{"formula": "breaking of the Si–H bond in Si(OH)3-H by aqueous OH⁻", "case": "explicit solvation by 3 further H2O, 1 mol dm⁻³ etchant, by an associative mechanism", "xc": "DLPNO-CCSD(T)/CBS//B3LYP-D4 plus ωB97M-V/SMD solvation", "remark": "this method missed its lab check; the change with temperature is unreliable", "log10 k (Eyring, per bond, k in s⁻¹, 80 °C, 1 M etchant)": 4.0}
{"formula": "the aqueous cleavage of the Si-O bond of Si(CH3)3-OSiH3 (a cluster model of a low-k organosilicate) by water (helped by NH4⁺)", "case": "3 further explicit waters, etchant at 1 mol/L, direct path with no adduct", "xc": "ωB97M-V/C-PCM//B3LYP-D4", "remark": "this method missed its lab check; the change with temperature is unreliable", "log10 k (Eyring, per bond, k in s⁻¹, 80 °C, 1 M etchant)": -7.2}
{"formula": "In–O bond rupture by aqueous HF attack on indium silicate modeled as the [In(OH)3–OSi(OH)3]⁻ cluster", "case": "1 M etchant, 3 more waters treated explicitly, bond from the metal to the incoming group forms first", "xc": "ωB97M-V/C-PCM//B3LYP-D4", "remark": "this method missed its lab check; the change with temperature is unreliable; the metal has fewer neighbors than in many solids, so may react far more easily than its film; the metal may hold too few waters; ωB97M-V's barriers on metals are below measured ones; forms with a further bridge, which can be much lower, were left out", "log10 k (Eyring, per bond, k in s⁻¹, 80 °C, 1 M etchant)": 7.6}
{"formula": "breaking of the Si-O bond in a cluster model of SiO2, SiF3-OSiF3, on reaction with OH⁻ in the aqueous phase", "case": "explicit solvation by 3 further H2O, 1 mol dm⁻³ etchant, by an associative mechanism", "xc": "PBE0-D3(BJ)/SMD//B3LYP-D4", "remark": "this method missed its lab check; the change with temperature is unreliable", "log10 k (Eyring, per bond, k in s⁻¹, 80 °C, 1 M etchant)": 4.2}